Simulation summary

La₄AuO₇ (C2/m) / r²SCAN (remark: has imaginary modes; without LO-TO splitting) / maximum zone-center phonon frequency (no LO-TO splitting) 564 1/cm